* interstitial hydrogen in low-density amorphous InGaZnO4 (5.53 g/cm³), 168-atom cell, configuration 6: HSE06 + transition-state theory with r²SCAN prefactors (remark: a learned potential made the glass; the activation energy is too high, to judge by measurements) activation energy of the defect's diffusivity (charge +1, 100 to 400 °C) 1.24 eV, log10 of the diffusivity's Arrhenius prefactor in cm²/s (charge +1, 100 to 400 °C) -3.1
* oxygen vacancy (V_O) in amorphous indium gallium zinc oxide with In:Ga:Zn = 4:2:3, 168-atom cell, configuration 6: DD-PBE0 + transition-state theory with r²SCAN prefactors (remark: a learned potential made the glass; not checked against measurements; corrected for the glass's own relaxation) activation energy of the defect's diffusivity (charge +2, 100 to 400 °C) 1.24 eV, log10 of the diffusivity's Arrhenius prefactor in cm²/s (charge +2, 100 to 400 °C) -0.8
* interstitial H in amorphous In-Ga-Zn oxide (In:Ga:Zn = 1:1:2), 162-atom sample no. 3: DD-PBE0 + transition-state theory with r²SCAN prefactors (remark: a learned potential made the glass; the activation energy is too high, to judge by measurements) activation energy of the defect's diffusivity (charge +1, 100 to 400 °C) 1.05 eV, log10 of the diffusivity's Arrhenius prefactor in cm²/s (charge +1, 100 to 400 °C) -1.5
* oxygen vacancy in amorphous indium–gallium oxide (In:Ga atomic ratio 1:5), averaged over samples: HSE06 + transition-state theory with r²SCAN prefactors (remark: a learned potential made the glass; not checked against measurements) activation energy of the defect's diffusivity (charge +2, 100 to 400 °C) 1.53 eV